Computed values

crystal  symmetry  case  method  remark  result
reaction SiH3CH3* → SiH2CH3* + H* on Si-terminated IrSi(011) (axes b < a < c) precovered with 8.9 CH3 per nm²  -  periodic surface cell of 1.57 square nanometres  RPBE//rev-vdW-DF2  the layer has a lower arrangement that the search missed; counts from the reactant's rearranged layer; the top may be too high, as its layer is in a higher form than the reactant's  reverse barrier referenced to the products adsorbed separately 2.79 eV; transition-state energy relative to the gas-phase reactant 3.12 eV
amorphous In-Ga oxide (In:Ga = 1:2)  -  O atom (bonded to 1 In and 2 Ga; 3.60 Å from the defect) at an O vacancy (charge 0; the missing O was bonded to 2 In and 2 Ga; nearest metals In at 1.8 Å, Ga at 2.1 Å, Ga at 2.1 Å, In at 2.6 Å and Ga at 3.3 Å)  r2SCAN meta-GGA  such values missed their lab check; a learned potential made the glass  oxygen-17 quadrupolar coupling C_Q 5.04 MHz; quadrupole asymmetry parameter η 0.50
reaction Co(cyclo[C(CHCH3)CHCHCHCH])* → Co* + cyclo[C(CHCH3)CHCHCHCH]* on Co/Si-terminated CoSi2(110)  -  -  rev-vdW-DF2  this method missed its lab check; the surface itself rearranges  activation energy (E$_{a}$) relative to the adsorbed reactant state 0.65 eV
a-In–Ga–Zn–O with cation ratio In:Ga:Zn = 1:3:2  -  In atom (with a share of the trapped electrons; neighbours O at 2.13, 2.16, 2.20 and 2.43 Å; nearest metal Zn at 2.80 Å; 2.62 Å from the defect) at interstitial H (charge -1; as a hydroxyl; nearest metals Zn at 2.3 Å, Zn at 2.4 Å, Ga at 2.6 Å, In at 2.6 Å and In at 3.0 Å)  HSE06 on r2SCAN geometries  such values missed their lab check, which had only other elements; a learned potential made the glass; metals trap two of the electrons, and in HSE06 such forms are almost never as stable as charge +1  ¹¹⁵In NMR quadrupolar coupling parameter C_Q -210 MHz; quadrupole asymmetry parameter η 0.79
molybdenum silicide MoSi$_{2}$  I4/mmm  Pd-for-Si substitution (PdSi)  PBEsol on r2SCAN geometries  not checked against measurements; may not be converged with the cell's size  solution energy of Pd relative to bulk Pd and bulk Si 2.19 eV
interstitial Pt impurity in hydrogenated silicon nitride dielectric (amorphous SiN:H, [H] = 20 at.%)  -  average of the lowest-energy sites of the cells  HSE06 on r2SCAN geometries  not checked against measurements; the glass is a bond-switching model; charge or spin leaves the guest in some cells; this method may prefer other sites; the guest binds to a flaw of the glass in some cells  transition level ε(+4/+2) measured from the VBM 0.08 eV
product complex of the gas-phase reaction Ru(C2H5)Cp(CO)2 + Si(OH)3(Si(OH)3) → Ru(Si(OH)3)(C2H5)(CO)2 + Si(OH)3(cyclo[CHCHCHCHCH])  -  singlet; second reactant: a molecular model of an oxygen vacancy, which is an Si-Si bond; surface modeled: silica  ωB97M-V//ωB97X-D3(BJ)  not checked against measurements  298 K enthalpy referenced to the isolated reactants -40.6 kJ mol⁻¹
TaC  Fm-3m  dissolved Sb, rich limits set by the pure elements or spontaneous vacancies, ignoring other compounds  optB86b-vdW on r2SCAN geometries  not checked against measurements  equilibrium activation energy for diffusion by the interstitial mechanism, relative to its most stable site (Ta-rich limit) 11.78 eV; equilibrium activation energy for diffusion by the interstitial mechanism, relative to its most stable site (C-rich limit) 12.38 eV
amorphous SiO2 on amorphous InGaZnO4 (model 2)  -  Si atom (bonded to 3 O at 1.60 to 1.63 Å and 1 N at 1.74 Å; bonded to the added N; 3.3 Å into the amorphous SiO2 from the interface) at an O vacancy with added N (charge +1; 1.6 Å into the amorphous SiO2 from the interface) in a stack  PBEsol ΔSCF on HSE06 geometries  atoms' shifts narrowly missed their lab check; one small model of the interface; the frozen core made Si's shifts 12% too large in test molecules  change in the same atom's Si 2p binding energy on introducing the defect 0.99 eV; Si 2p core-level shift in the initial-state approximation, with respect to the same atom in the absence of the defect 1.18 eV; core-hole screening contribution to the Si 2p shift with respect to the same atom in the absence of the defect -0.19 eV
HfZrO4  Pc  Cr on Hf's site, net spin 3 μB at charge -1 and 4 μB at charge -2  DD-r2SCAN  -  generalised configuration coordinate offset ΔQ between the -1 and -2 charge states 2.59 amu^½ Å; maximum ionic displacement between the -1 and -2 charge states 0.31 angstrom
HfSiO$_{4}$  I4$_{1}$/amd  Sb-for-Hf substitution (SbHf), charge -2, spin 1/2, about D2d symmetry, nucleus: O with 1 Si at 1.65 Å and 2 Hf at 2.08 to 2.21 Å, 4.31 Å from the atom with the most spin, mean of 4 alike  DD-PBE0 on HSE06 geometries  this charge is never the stable one  isotropic part of the ¹⁷O hyperfine tensor -3.02 MHz; electron–nuclear dipolar coupling constant T for ¹⁷O (A∥ = A$_{iso}$ + 2T) -0.34 MHz; oxygen-17 quadrupole coupling constant (QCC) 3.00 MHz; Voronoi atomic spin population ρ 0.002 electrons
a-In–Ga–Zn–O with cation ratio In:Ga:Zn = 2:1:3  -  Ga atom (bonded to 4 O at 1.82 to 1.84 Å), melt-quench model no. 5, without defects  LAK on r2SCAN geometries  such values missed their lab check; a learned potential made the glass; the sign means little, as η is near 1  ⁷¹Ga QCC (C_Q) 13.0 MHz
H$_{2}$F$_{3}$⁻-induced splitting of Si(OSiH$_{3}$)$_{2}$(OH)-OH (SiO$_{2}$ model cluster) at its Si–O bond under aqueous conditions  -  3 extra explicit H2O, [etchant] = 1 M, associative pathway  ωB97M-V/C-PCM//B3LYP-D4  this method missed its lab check  relative Gibbs energy of the pre-reactive complex (25 °C, separated reactants as zero) 16.2 kJ mol⁻¹; first transition-state free energy with respect to infinitely separated reactants (silicon–fluorine bond formation and hydrogen transfer, 25 °C) 49.1 kJ mol⁻¹; free energy of the adduct intermediate relative to the isolated reactants at 25 °C 27.3 kJ mol⁻¹; ΔG‡(TS2) with respect to the separated reactants for Si–O bond scission at 25 °C 32.8 kJ mol⁻¹; free energy of the product complex with respect to the isolated reactants at 25 °C 15.2 kJ mol⁻¹
nickel silicide NiSi  Pnma  randomly distributed S_Si substitutional defects, 24% of Si sites, equivalent to 12.0 per 100 total lattice sites  DFT (PBEsol)  -  shortest S–S distance 2.89 angstrom; minimum interatomic distance r$_{min}$ for S-Si pairs 2.59 angstrom; minimum interatomic distance r$_{min}$ for S-Ni pairs 2.16 angstrom; shortest Si–Si distance 2.57 angstrom; minimum interatomic distance r$_{min}$ for Si-Ni pairs 2.21 angstrom; shortest Ni–Ni distance 2.51 angstrom
Os  P6$_{3}$/mmc  under [10-10] uniaxial tensile stress  r2SCAN meta-GGA  past the first instability in r2SCAN  lowest phonon frequency at 15% tensile strain (small-supercell wavevectors, translational modes excluded, negative if imaginary) -1.45 THz
gallium antimonide GaSb  F-43m  under [211] uniaxial tensile stress  DFT (PBEsol)  -  σ$_{true}$ (tension, ε = 15%) 8.81 GPa; σ$_{true}$ (tension, ε = 17.5%) 9.40 GPa; σ$_{true}$ (tension, ε = 20%) 9.57 GPa; σ$_{true}$ (tension, ε = 22.5%) 9.48 GPa; σ$_{true}$ (tension, ε = 25%) 9.08 GPa
iPrOH adsorbed on Si(111), with one Cl on each top Si atom  -  associative (non-dissociative) adsorption at 0.87 nm⁻²  r2SCAN+rVV10  -  shortest adsorbate-surface O(ads)···Cl(surf) contact (non-bonded) 3.17 angstrom
dissociation of adsorbed CCO into adsorbed C2 and O on Rh(100)  -  -  harmonic transition-state theory on r2SCAN+rVV10//rev-vdW-DF2  the same calculation in rev-vdW-DF2 missed its lab check on barriers  200 °C forward rate constant, log10(k/s⁻¹) -14.1; 300 °C forward rate constant, log10(k/s⁻¹) -9.6; 400 °C forward rate constant, log10(k/s⁻¹) -6.4; lg(k$_{rev}$/s⁻¹) at 300 °C, site-normalised, unit coverages -2.9
cubic Y$_{2}$O$_{3}$  Ia-3  Zr–Ca defect pair (ZrY–CaY), q = 0, Y sites with Y–O = 2.28 Å (×6) and Y–O = 2.25–2.33 Å (×6), respectively  r2SCAN meta-GGA  such values missed their lab check, which had only other elements  ΔE$_{B}$(Y 3d) w.r.t. perfect bulk (initial-state approx., 1 atom, 3.0 Å from defect center) 0.01 eV; Y 3d core-electron binding energy shift ΔCEBE referenced to defect-free bulk (initial-state model, mean of 2 atoms at a distance of 4.6 Å from the defect centre) -0.15 eV; ΔE$_{B}$(Y 3d) w.r.t. perfect bulk (initial-state approx., 1 atom, 5.2 Å from defect center) -0.14 eV
polar orthorhombic (Pca21) ZrO$_{2}$ with Ce on 12.5% of the cation sites  -  film constrained in plane to the (001) net of the polar phase, biaxially strained by 0%, own lowest-energy orientation, alloy modeled by one Zr$_{28}$Ce$_{4}$O$_{64}$ SQS  r2SCAN+rVV10  -  mean Bader net atomic charge on cerium 2.41 e; mean Bader net atomic charge on zirconium 2.69 e; mean Bader net atomic charge on oxygen -1.33 e
amorphous indium zinc oxide with an atomic In:Zn ratio of 2:1  -  O atom (bonded to 2 In and 2 Zn; 2.79 Å from the defect) at an O vacancy holding one H (charge +1; as H on metal; the missing O was bonded to 3 In and 1 Zn; nearest metals In at 1.9 Å, In at 2.3 Å, In at 2.3 Å, Zn at 2.7 Å and In at 3.3 Å)  HSE06 on r2SCAN geometries  such values missed their lab check; a learned potential made the glass  oxygen-17 quadrupolar coupling C_Q 1.98 MHz
the aqueous cleavage of the Si-As bond of SiH2(OH)-AsH2 (a cluster model of arsenic-doped silicon) by NH2O⁻  -  3 further explicit waters, etchant at 1 mol/L, associative path  ωB97M-V/SMD//B3LYP-D4  this method missed its lab check  overall free-energy barrier ΔG‡ (25 °C, largest climb from the reactants or any earlier minimum) 34.3 kJ mol⁻¹; log10 of the pseudo-first-order Eyring rate constant per bond in s⁻¹ at 25 °C and 1 mol/L etchant 6.8
Y/V co-doped orthorhombic Pbcn HfO$_{2}$ with 9.38% Y and 9.38% V on the cation sites  -  zero pressure, one Hf$_{26}$Y$_{3}$V$_{3}$O$_{64}$ SQS  r2SCAN+rVV10  -  effective coordination number of yttrium 5.6; d$_{mean}$(Y), bond length 2.222 angstrom; effective coordination number of hafnium 5.7; d$_{mean}$(Hf), bond length 2.076 angstrom; effective coordination number of vanadium 4.8; d$_{mean}$(V), bond length 1.837 angstrom
outward diffusion of B at the Al/Co-terminated CoAl(110) surface  -  1.5 B atoms/nm², from its most stable site 2.15 to 4.3 Å deep to that up to 2.15 Å deep  r2SCAN+rVV10 on rescaled rev-vdW-DF2 geometries  not checked against measurements; the slab may have a lower magnetic state; a whole plane shifted sideways, so it may depend on the slab's size; not the effective barrier, as the route passes a lower minimum that would trap the atom  energy of the saddle point relative to the starting site, without zero-point energy 0.63 eV